compound; case; method; remark; Arrhenius activation energy Ea with the adsorbed state as initial state, T = 250 °C [eV]; decadic logarithm of the rate coefficient in s⁻¹ for reaction out of the adsorbed state at 250 °C; log10(k_rev/s⁻¹) at 250 °C; Ea for desorption of the gaseous product (Arrhenius, 250 °C) [eV]; log10 of the rate coefficient for desorption of the gaseous product in s⁻¹ at 250 °C; log10 of the reactive sticking coefficient at 250 °C
amorphous SiO2 with 4.1 OH/nm²; "reaction O-H* + AlMe3 → O-AlMe2* + CH4 (AlMe3 = trimethylaluminium) at a full inhibitor layer of acetic acid (bound by AcOH + OH* → C2H3O2* + H2O; 3.4 per nm²), less one molecule per cell,, surface cell area 1.45 nm², p = 10 Pa"; transition-state theory on HSE06-D3(BJ)//r2SCAN+rVV10; "not checked against measurements; one patch of a glass that a learned potential made; the slab has a lower form; with estimated vibrations"; 0.59; 7.4; -5.1; 0.03; 12.6; -1.2